The (10-10) surface of Al2S3 [R-3c] (5.2 Å film) was studied in PW91 (remark: doubtful: it includes the strain energy of another functional's geometry), where its surface energy equals 0.2 J/m2.
paraguanajuatite (bismuth selenide) was studied in r²SCAN (remark: doubtful: it includes the strain energy of another functional's geometry), where its energy of formation equals -0.4 eV/atom. In the lab, it shows a formation enthalpy of -33.9 kcal/mol (298 K, vapour pressure).
A (1 1 0)-oriented surface of CsCl-type iron monoaluminide (8.1 Å thick) was studied in GGA-PBE, where its work function equals 4.6 eV.
Within MACE-MPA-0 (machine-learned potential), P_{S} in sulphotsumoite (Bi₃Te₂S) (sublattice concentration 1/6) (remark: doubtful: it includes the strain energy of another functional's geometry) is found to have a substitution energy of 1.3 eV.
Within r²SCAN, a (10-10)-oriented surface of α-quartz silica (11.6 Å thick) is found to have a surface energy of 2.7 J/m2. In experiments on it, the surface energy is 1.03 J/m² (quartz, single crystal, (10-10) face, fracture surface energy).
VSSe [P3m1] was studied in r²SCAN, where its density of states within about 0.4 eV of the Fermi level equals 0.239 states/eV per atom, its spin polarisation near the Fermi level equals -18.49 % and its largest spin moment on one atom equals 1.044 μB.
A (001) slab of MgO (magnesium oxide) (t ≈ 8 Å, outermost Mg atoms replaced with Zn) was studied in HSE06@PBE, where its electron affinity equals 3.2 eV.
Within HSE06@PBE, Sn₂GeSeTe₂ [P3m1] is found to have a calculated smallest direct gap of 0.541 eV.
Within r2SCAN+D3(BJ), Sc_{Ti} in ordered Hf₀.₅Ti₀.₅S₂ [P-3m1] (sublattice concentration 1/4) is found to have a substitution energy of -0.3 eV.
Within LAK, Nb₃Sb [Pm-3n] is found to have a density of states within about 0.4 eV of the Fermi level of 0.525 states/eV per atom.
Within PW91, the (100) surface of Sr2HfRuO6 [I4/m] (5.6 Å film) is found to have an electron affinity of 3.7 eV.
A (0 1 0)-oriented surface of ordered Cd₀.₅Zn₀.₅O [Cm] (5.1 Å thick) was studied in GGA-PBEsol, where its ionization energy equals 5.9 eV.
hexagonal lanthanum chloride was studied in GGA-PBE, where its lattice constant a equals 7.593 Å, its lattice constant c equals 4.372 Å, its density equals 3.732 g/cm³, its mean distance to the nearest neighbour equals 2.957 Å and its shortest distance between two atoms equals 2.957 Å. Experiment gives it a = 7.48, c = 4.38 Å (Y(OH)3 type) and a density of 3.84 g/cm³ (298 K).
HgY [Pm-3m] was studied in GGA-PBEsol, where its density of states within about 0.2 eV of the Fermi level equals 1.173 states/eV per atom and its mean Fermi velocity equals 3.191 10⁵ m/s.
Within r²SCAN, Cu₅Ni₅La₂ [Amm2] is found to have a density of states within about 0.4 eV of the Fermi level of 0.518 states/eV per atom.
Within PBE+D3(BJ), BiSbSTe2 [R3m] is found to have a calculated band gap of 0.5 eV.
Within DFT-LDA, the (100) surface of TaNbAsP [Imm2] (5.0 Å film) is found to have a density of states within about 0.2 eV of the Fermi level of 0.810 states/eV per atom.
P₂SeS₂ [Cm] was studied in r2SCAN+D4 (remark: doubtful: the cell and its end members may not have kept one structure), where its energy of mixing from P2Se3 and P2S3 in the C2/m structure equals 13.97 meV/atom.
ordered Ta₀.₅Nb₀.₅C [P-6m2] was studied in GGA-PBE, where its energy of formation equals -0.5 eV/atom.
Ag₄Gd₃Li [Im-3m] was studied in GGA-PBEsol (remark: doubtful), where its density of states within about 0.4 eV of the Fermi level equals 1.548 states/eV per atom.
Within PBE+D3(BJ), neutral Sb_{Se} (next to 3 Sb) in BiSb₃Se₃Te₃ [Cm] (30-atom cell, chemical potentials of the pure elements) is found to have a defect formation energy of 0.9 eV.
Within GGA-PBEsol, RbCsSe [P4/nmm] is found to have an energy of formation of -1.1 eV/atom.
Within r2SCAN+rVV10, TaCu₃SeS₃ [R3m] is found to have a mean electron mass of 1.16 m_e.
Fe substituting for Mo in WMoSi4 [C2/m] (25% Fe) was studied in GGA-PBEsol, where its density of states within about 0.4 eV of the Fermi level equals 0.172 states/eV per atom, its spin polarisation near the Fermi level equals 4.91 %, its net spin moment of the cell equals 1.218 μB and its largest spin moment on one atom equals 1.137 μB.